Bi1 Cs1 Hg1 Te3 (No. 63), (010) face by r2SCAN+rVV10 (remark: about 1.6 eV more on a face of like energy) => semilocal electron affinity 2.43 eV, semilocal ionisation energy 3.20 eV
Cr7 O48 Sb8 Sr16 V1 (No. 87) by r2SCAN+U => density 6.02 g/cm³, energy above competing phases 7 meV/atom
SrCa3La2Sb2O12 (P1) by derived from HSE06, and from the study of self-trapping (r2SCAN, with the carrier's self-interaction removed), with any spin-orbit correction => computed band gap, with any spin-orbit shift, less the depth of the self-trapped electron's level 3.50 eV
Ba24 Cr7 O48 W1 (No. 8) by r2SCAN => volume 20.3 Å³ per atom
C6 Nb5 Zr1 (No. 12) by r2SCAN, harmonic => lowest optical phonon at Γ (negative if imaginary) by r2SCAN 105 cm⁻¹, highest phonon at Γ without the LO shift by r2SCAN 664 cm⁻¹, lowest phonon among the waves that double the cell (negative if imaginary) by r2SCAN 99 cm⁻¹, most imaginary phonon (negative, or 0 if there is none) by r2SCAN 0 cm⁻¹, top of the phonon spectrum by r2SCAN 664 cm⁻¹, mean phonon frequency by r2SCAN 375 cm⁻¹
Tl2SnSeS2 (C2/m) by r2SCAN => formation energy -0.50 eV per atom
La24Al7SbO48 (Cm) by HSE06 => volume 15.7 Å³ per atom
Fe1 Li24 Nb7 O32 (No. 160) by HSEsol => computed band gap 3.38 eV
Bi2 Ga1 Se4 (No. 166) by optB88-vdW => density 7.00 g/cm³, energy above competing phases 94 meV/atom, states at Fermi level 0.88 per eV per atom
Sr2MgTeO6 (C2/m), (110) surface by HSE06, as a correction to r2SCAN (remark: about 2.2 eV more on a face of like energy) => electron affinity by HSE06 0.72 eV, ionisation energy by HSE06 5.45 eV
B2 Fe1 Ir5 Mg2 (No. 127), (110) face by r2SCAN => work function 4.32 eV
O4 Sn1 Zr1 (No. 65), neutral Zr vacancy (V<sub>Zr</sub>) by r2SCAN => change of the net moment by a vacancy 0.00 μB
C16 La1 Ta8 Ti7 (No. 2) by PBEsol => bulk modulus 277 GPa
NaAgO (I4/mmm) by the study of doping limits (r2SCAN, against HSE06's band edges) => n-type doping limit below the conduction-band bottom -0.18 eV, p-type doping limit above the valence-band top 0.30 eV
CdBeS2 (Pna21), (010) surface by r2SCAN+rVV10 => semilocal electron affinity 3.44 eV, semilocal ionisation energy 6.47 eV
ordered Hg<sub>0.25</sub>Zn<sub>0.75</sub>O (No. 31) by DD-RSH-CAM with spin-orbit coupling => computed excess of the least direct gap over the band gap by DD-RSH-CAM 0.00 eV
Ga1 O3 Si1 (No. 15), (100) face by HSE06, as a correction to r2SCAN+rVV10 => ionisation energy by HSE06 6.01 eV, electron affinity by HSE06 at the most stable face 1.78 eV
Al1 Ho2 Os2 (No. 71), neutral Al vacancy (V<sub>Al</sub>) by r2SCAN (remark: 4f moments left out) => change of the net moment by a vacancy 0.00 μB
La1 N2 Zr2 (No. 71) by r2SCAN => density 6.66 g/cm³, energy above competing phases 84 meV/atom, cohesive energy 6.46 eV/atom, states at Fermi level 0.32 per eV per atom
Fe7 Hf2 (No. 12) by r2SCAN => net magnetic moment 1.74 μB per atom
Ca1 La5 Se8 (No. 82) by r2SCAN+rVV10 => net magnetic moment 0.00 μB per atom
Li2 Ni3 O8 Sn1 (No. 12) by r2SCAN+U => density 5.10 g/cm³, energy above competing phases 42 meV/atom
Fe2 O5 Ti1 (No. 2), elements: metals by r2SCAN => energy of the cheapest swap of two unlike atoms -0.26 eV
Al11 Mn4 (No. 2) by r2SCAN => elongation of the equilibrium shape 1.14, flatness of the equilibrium shape 1.01, share of the equilibrium shape on its main form of face 14 %, mean surface energy of the equilibrium shape 1.478 J/m², formation energy of a 5 nm particle -0.056 eV per atom, sphericity of the equilibrium shape 0.95